TiIrSi (Pnma) (-0.5% uniaxial strain along [001]) was studied in DFT-r2SCAN, where its near-Fermi-level density of states (DOS, window half-width ≈ 0.4 eV) equals 0.606 states/eV per atom, its total energy per atom referenced to zero strain equals 0.362 meV/atom and its uniaxial stress (tension positive) equals -1.548 GPa. fluorite-type SiO2 (Fm-3m) was studied in ωB97X (remark: doubtful: it includes the strain energy of another functional's geometry), where its total-energy difference E − E_Pa-3 equals 830.6 meV/atom. Within MS2, Fe6PtPd (Fm-3m) (+1.5% strain applied along the [001] axis) is found to have a volume of 13 Å³/atom. Within PET-MAD-S 1.6 (machine-learned potential), Ag2GeS2Te (Imm2) (strained +3% in shear between [001] and [100]) is found to have a total energy per atom referenced to zero strain of 1.300 meV/atom and a σ_shear of 0.506 GPa. Within DFT-r2SCAN, Fe2PdPt6 (C2/m) is found to have a volume of 15 Å³/atom. Within rev-vdW-DF2, GeSe (I4/mmm) is found to have a power reflection coefficient at 589 nm of 66.32 %, a real refractive index (589 nm) of 4.220, a k at 589 nm of 4.782, a real refractive index (193 nm) of 1.144 and a k at 193 nm of 1.093. As measured, GeSe (Pnma) has a refractive index of 4.25 (at 589 nm). Within DFT-HSE06, Mg2BeZn2Te5 (I-4m2) (-2.4% strain applied along the [110] axis) (remark: doubtful: the cell may not be fully relaxed) is found to have an average strain perpendicular to the loading direction of 0.712 %. Ba3Ti2O7 (Imm2) (-2% equibiaxial strain in (010)) was studied in SG4, where its calculated direct gap E_g,dir equals 1.972 eV. Mg2Hg3ZnS6 (P3m1) (under 0.5 GPa) was studied in DFT-r2SCAN, where its calculated direct gap E_g,dir equals 0.886 eV. Ge7C3 (Cm) was studied in PET-OMAD-S (machine-learned potential) (remark: without LO-TO splitting), where its highest Γ-point phonon frequency equals 869 1/cm. Ruddlesden-Popper Sr2TiO4 (strained +1.5% in shear between [110] and [001]) was studied in SCAN (remark: doubtful), where its directionally averaged hole effective mass (harmonic mean) equals 1.500 m₀. In2Al4PSb5 (Cm) was studied in DFT-PBEsol, where its ΔE_f equals -0.1 eV/atom.